Computed values

Formula, Case, Functional, Remark, Result
thermal atomic layer deposition of IrSi on the silicon-terminated (011) surface of IrSi (lattice constants b < a < c) from Ir(acac)(CO)₂ followed by SiH₃Cl, "doses: 10 Pa for 2 s then 100 Pa for 10 s, with 5 s purges, acac: acetylacetonate", a mean-field microkinetic model on rev-vdW-DF2 (worse than guessing on published processes), "this model missed its lab check; growth from the precursor alone may be false; the precursor already loosens a ligand as it lands; the model has no sink for the precursor's carbon, so any that stays limits growth; some by-products' volatility is assumed; saturation is unsure, as dense layers rebuild the surface; no growth of IrSi, with solid SiO2 favoured; that may be false, as this functional puts deposition too far uphill", net Ir growth per cycle at 200 °C 0.050 atoms/nm²; net Si growth per cycle at 200 °C 0.083 atoms/nm²
"thermal ALD of Ir on Ir(211) from Ir(hfac)(CO)2, then H2O", "doses: 10 Pa for 2 s then 100 Pa for 10 s, with 5 s purges, hfac: hexafluoroacetylacetonate", a mean-field microkinetic model on optB88-vdW//rev-vdW-DF2 (worse than guessing on published processes), "this model missed its lab check; every site acts as a step edge in the model; the precursor already loosens a ligand as it lands; the model has no sink for the precursor's carbon, so any that stays limits growth; self-limited growth", net Ir growth per cycle at 200 °C 2.9 atoms/nm²; net Ir growth per cycle at 300 °C 3.2 atoms/nm²; net Ir growth per cycle at 400 °C 3.4 atoms/nm²